tetragonal AuCl (I4₁/amd), holes / HSE06 with spin–orbit coupling / Seebeck coefficient S at T = 900 K and doping concentration 1e+18 cm⁻³ 604 uV/K / Seebeck coefficient S at T = 900 K and doping concentration 1e+19 cm⁻³ 407 uV/K / Seebeck coefficient S at T = 900 K and doping concentration 1e+20 cm⁻³ 223 uV/K / Seebeck coefficient S at T = 900 K and doping concentration 1e+21 cm⁻³ 94 uV/K